First-principles data

* reaction MoH2Cp2* → MoH2(Cp)* + (Cp)* on Mo(110) precovered with 1.7 (Cp) per nm², 1.75 nm² cell: r2SCAN+rVV10//rev-vdW-DF2 (remark: the same calculation in rev-vdW-DF2 missed its lab check on clean surfaces' barriers) apparent activation energy relative to the gas-phase reactant -4.28 eV
* the reaction Al(CH3CH(CH2)CH3)3* → Al(CH3CH(CH2)CH3)2* + CH3CH(CH2)CH3* on Al-terminated θ-CuAl2(001) precovered with 7.1 Cl per nm², 1.83 nm² cell: RPBE//rev-vdW-DF2 (remark: the surface itself rearranges; the layer rearranges into a higher form than its reference, and a lower one may exist; any barrier to entering the layer is left out) apparent activation energy relative to the gas-phase reactant 2.64 eV
* the reaction SiH3CH3* → CH3* + SiH3* on Si-terminated hexagonal MoSi2(10-11): RPBE//rev-vdW-DF2 apparent activation energy relative to the gas-phase reactant 2.08 eV
* decomposition of adsorbed Zn(C₂H₅)₂ to adsorbed Zn(C₂H₅) and C₂H₅ over the iridium (111) surface with 4.8 preadsorbed C₂H₅ per square nanometer, 1.03 nm² cell: rev-vdW-DF2 (remark: this method missed its lab check on clean surfaces' barriers) apparent activation energy relative to the gas-phase reactant -0.55 eV, ETS(covered) − ETS(clean), both relative to the gas phase 1.28 eV
* SiH(CH₃)₃* → Si(CH₃)₃* + H* on Ru(0001) precovered with 5.9 Cl/nm², 1.02 nm² cell: RPBE//rev-vdW-DF2 (remark: any barrier to entering the layer is left out) apparent activation energy relative to the gas-phase reactant 1.09 eV
* the reaction Al(CH3)2Cl* → Al(CH3)Cl* + CH3* on Al-terminated RuAl(100) precovered with 6.5 CH3 per nm², 1.07 nm² cell: RPBE//rev-vdW-DF2 (remark: the saddle has no imaginary mode on a rigid slab; the layer rearranges into a higher form than its reference, and a lower one may exist) apparent activation energy relative to the gas-phase reactant 2.92 eV
* decomposition of adsorbed SiH₃OCH(CH₂N(CH₃)₂)(CH₃) to adsorbed SiH₂OCH(CH₂N(CH₃)₂)(CH₃) and adsorbed H over Ni(111): RPBE//rev-vdW-DF2 (remark: the path may rise further; it probably has a faster way to split; only an estimate, as no saddle converged) apparent activation energy relative to the gas-phase reactant 0.80 eV
* reaction Rh(cod)(Cp)* → Rh(cyclo[CH2CH2CHCHCH2CHCHCH])(Cp)* + H* on Rh(111) precovered with 7.6 CO per nm², 1.57 nm² cell, cod: 1,5-cyclooctadiene: r2SCAN+rVV10//rev-vdW-DF2 (remark: the same calculation in rev-vdW-DF2 missed its lab check on clean surfaces' barriers; the barrier may be too high, as the path starts above the reactants' lowest state; any barrier to entering the layer is left out; the slab's lower magnetic state isn't used) apparent activation energy relative to the gas-phase reactant -1.67 eV
* Al(CH₃)₂Cl* → Al(CH₃)₂* + Cl* step on Al-terminated Al₃Ti(110) at a N(CH₃)₂ precoverage of 3.6 nm⁻², 1.4 nm² cell: rev-vdW-DF2 (remark: this method missed its lab check on clean surfaces' barriers; the layer rearranges into a higher form than its reference, and a lower one may exist; any barrier to entering the layer is left out) apparent activation energy relative to the gas-phase reactant -0.17 eV
* step SiCl₂F₂* → SiCl₂F* + F* on F-precovered CsCl-type RuSi(110) (Ru/Si termination, 12.3 F nm⁻²), 0.97 nm² cell: rev-vdW-DF2 (remark: this method missed its lab check on clean surfaces' barriers; the layer has a lower arrangement that the search missed; the surface itself rearranges; counts from the reactant's rearranged layer; may include a further rebuilding of the surface; only an estimate, as no saddle converged) apparent activation energy relative to the gas-phase reactant 1.79 eV, ETS(covered) − ETS(clean), both relative to the gas phase 1.29 eV
* reaction Ni(CH2CHCH2)(Cp)* → Ni(cyclo[CCHCHCHCH])(CH2CHCH2)* + H* on Ni/Si-terminated NiSi(111) precovered with 7.8 Ni per nm², 1.16 nm² cell: rev-vdW-DF2 (remark: this method missed its lab check on clean surfaces' barriers) apparent activation energy relative to the gas-phase reactant -2.93 eV
* SiH₃Cl(ads) → SiH₂Cl(ads) + H(ads) on C54 TiSi₂(111) (Si termination, CH₃ precoverage 10.3 nm⁻²), 1.36 nm² cell: rev-vdW-DF2 (remark: this method missed its lab check on clean surfaces' barriers; the layer has a lower arrangement that the search missed; the surface itself rearranges; counts from the reactant's rearranged layer; the top may be too high, as its layer is in a higher form than the reactant's; may include a further rebuilding of the surface; the barrier may be too low, as DFT didn't follow the whole path) apparent activation energy relative to the gas-phase reactant 1.61 eV
* reaction Co(tmeda)Cl2* → Co(CH3N(CH2)CH2CH2N(CH3)CH3)Cl2* + H* on Si-terminated CoSi2(111) precovered with 6.1 I per nm², 1.49 nm² cell, tmeda: tetramethylethylenediamine: optB88-vdW//rev-vdW-DF2 (remark: the same calculation in rev-vdW-DF2 missed its lab check on clean surfaces' barriers; the layer rearranges into a higher form than its reference, and a lower one may exist; the search may have missed a lower arrangement of the layer; the barrier may be too low, as DFT didn't follow the whole path) apparent activation energy relative to the gas-phase reactant 0.80 eV
* SiCl₂* → SiCl* + Cl* on Si-terminated Mo₃Si(110) with 14.8 Si/nm² preadsorbed, 1.35 nm² cell: rev-vdW-DF2 (remark: this method missed its lab check on clean surfaces' barriers; the layer has a lower arrangement that the search missed) apparent activation energy relative to the gas-phase reactant -1.42 eV, ETS(covered) − ETS(clean), both relative to the gas phase 0.54 eV
* the reaction AlH(CH3)2* → Al(CH3)2* + H* on Al/Ir-terminated IrAl(110) precovered with 15.6 Ir per nm², 1.02 nm² cell: r2SCAN+rVV10//rev-vdW-DF2 (remark: the same calculation in rev-vdW-DF2 missed its lab check on clean surfaces' barriers) apparent activation energy relative to the gas-phase reactant -3.26 eV
* SiH₃Cl* → SiH₃* + Cl* on the Si-terminated tetragonal WSi₂(112) surface with 9.6 CO/nm² preadsorbed, 1.24 nm² cell: optB88-vdW//rev-vdW-DF2 (remark: the same calculation in rev-vdW-DF2 missed its lab check on clean surfaces' barriers; the layer has a lower arrangement that the search missed; the surface itself rearranges; counts from the reactant's rearranged layer; the top may be too high, as its layer is in a higher form than the reactant's; the search may have missed a lower arrangement of the layer; may include a further rebuilding of the surface; the layer is metastable) apparent activation energy relative to the gas-phase reactant 1.03 eV
* the reaction Al(CH3)2Cl* → Al(CH3)Cl* + CH3* on Al-terminated Al3Ta(110) precovered with 8.6 CH3O per nm², 1.4 nm² cell: optB88-vdW//rev-vdW-DF2 (remark: the same calculation in rev-vdW-DF2 missed its lab check on clean surfaces' barriers; the layer has a lower arrangement that the search missed; the surface itself rearranges; the layer rearranges into a higher form than its reference, and a lower one may exist) apparent activation energy relative to the gas-phase reactant 0.86 eV